Simulation summary

Task: estimate the r²SCAN+D3(BJ)-ATM result for a neutral Ti vacancy (16-fold site) in Ti7Al6 (R-3m) (52-atom cell).
Answer: density of states N(E) averaged over approximately EF ± 0.4 eV 0.744 states/eV per atom

Task: estimate the LDA result for a freestanding sheet of ordered Hf0.8Zr0.2Se1.6Te0.4 (Cm) (2 layers).
Answer: density of states N(E) averaged over approximately EF ± 0.2 eV 0.146 states/eV per atom

Task: estimate the PBEsol result for a neutral O interstitial in YAl6 (P4/nbm) (28-atom cell).
Answer: density of states N(E) averaged over approximately EF ± 0.4 eV 0.285 states/eV per atom

Task: estimate the HSE06 result for neutral carbon on the boron site in B2C2Mg (Pnnm) (60-atom cell, from the pure elements) (remark: doubtful: it includes the strain energy of another functional's geometry).
Answer: E_f 1.87 eV

Q: What does vdW-DF2 give for neutral lanthanum on the palladium site in La3Pd (Cmcm) (24-atom cell)?
A: The density of states N(E) averaged over approximately EF ± 0.4 eV is 1.378 states/eV per atom.

Q: What does HSE06 give for barium on the rubidium site in CdF7RbZr (Cmcm) (1 in 4)?
A: The calculated widest DOS gap near the Fermi level EF is 6.811 eV and the calculated gap between the highest occupied and lowest unoccupied levels is 0.000 eV.

Q: What does SOGGA11 give for arsenic on the iron site (next to 8 Fe) in D03 triiron aluminide (1 in 24) (remark: doubtful: it includes the strain energy of another functional's geometry)?
A: The energy of substitution is -0.09 eV.

Task: estimate the r2SCAN result for Li6SnSi2F18 (P3).
Answer: electron effective mass 1.56 m_e

Q: What does HSE06 give for scandium on the yttrium site in O6Pb2SbY (C2/m) (1 in 4)?
A: The calculated widest DOS gap near the Fermi level EF is 3.439 eV and the calculated gap between the highest occupied and lowest unoccupied levels is 3.439 eV.

Q: What does HSE06 give for the (001) lead sesquioxide surface (Pnma) (8.8 Å film)?
A: The average nearest-neighbor distance ⟨dNN⟩ is 2.128 Å, the extent of the slab's atomic coordinates along the surface normal is 7.604 Å and the minimum interatomic distance is 2.026 Å.

Q: What does AM05 give for C4Hf8N (R-3m)?
A: The density of states N(E) averaged over approximately EF ± 0.4 eV is 0.357 states/eV per atom.

Q: What does r2SCAN give for niobium on the vanadium site (next to 4 Al and 8 V) in Al3V5 (C2/m) (1 in 20)?
A: The lattice parameter a is 5.223 Å, the lattice constant b is 5.223 Å, the cell length c is 8.661 Å, the average distance from the dopant site to its 12 nearest neighbors is 2.765 Å and the relative variation of the volume per atom is 1.236 %.

Task: estimate the r2SCAN result for Y2IrSi (C2).
Answer: lattice parameter a 4.199 Å, lattice constant b 10.63 Å and cell length c 3.941 Å

Q: What does HSE06 give for Mn5CuGe2 (Amm2)?
A: The density of states N(E) averaged over approximately EF ± 0.4 eV is 0.400 states/eV per atom, the spin polarisation of the electronic states near the Fermi level is -41.37 % and the largest on-site spin moment is 4.345 μ_B.

Task: estimate the PBEsol result for iron on the niobium site in Nb4O5 (P4_2/nmc) (1 in 16).
Answer: density of states N(E) averaged over approximately EF ± 0.4 eV 0.333 states/eV per atom, spin polarisation of the electronic states near the Fermi level 5.59 %, total spin magnetic moment of the cell 2.224 μ_B and largest on-site spin moment 2.677 μ_B

Task: estimate the PBEsol result for germanium on the boron site in lithium borocarbide (P6_3/mmc) (1 in 18).
Answer: energy of substitution 4.03 eV

Q: What does PBEsol+D3 give for Cd2Zn5HgS2Te6 (Amm2) (remark: doubtful: it includes the strain energy of another functional's geometry)?
A: The formation enthalpy is -0.31 eV/atom.

Q: What does MACE-MPA-0 (machine-learned potential) give for neutral zinc on the zirconium site (13-fold site) in FeZnZr6 (C2/m) (32-atom cell, from the pure elements)?
A: The E_f is 0.16 eV.

Q: What does SOGGA give for the (010) surface of PbTiO3 (C2/m) (7.6 Å film)?
A: The calculated Eg is 2.50 eV.

Task: estimate the r2SCAN result for the (001) α-cristobalite silica surface (P4_12_12) (10.6 Å film).
Answer: specific surface energy 2.22 J m⁻²
When SiO2 (amorphous, fused silica) is measured, the mean surface energy is 0.3 J/m² (approximate, solid-vapour).

Task: estimate the r2SCAN result for the (100) Al3Ca2 surface (Fdd2) (7.6 Å film).
Answer: specific surface energy 0.88 J m⁻²

Q: What does PET-OMat-S (machine-learned potential) give for Co2In3 (P-3m1)?
A: The isotropic shear modulus μ (Hill approximation) is 47.18 GPa, the Hill-averaged Young's modulus is 121.8 GPa, the elastic constant C11 is 153.5 GPa, the elastic constant C12 is 74.51 GPa, the elastic constant C13 is 55.94 GPa and the elastic constant C33 is 194.4 GPa.

Q: What does PBEsol+DMFT give for neutral zirconium on the selenium site (next to 3 Li and 3 Mn) in LiMn2Se6Zr (P-3m1) (30-atom cell)?
A: The largest long-lived d-shell local moment in the paramagnetic state is 3.743 μ_B and the largest instantaneous d-electron local moment is 3.876 μ_B.

Task: estimate the r²SCAN+D3(BJ) result for a neutral Se vacancy in WMo3S6Se2 (Imm2) (24-atom cell).
Answer: mean radial displacement of the defect's first coordination shell (positive outward) -0.062 Å and maximum change in position of a host atom 0.072 Å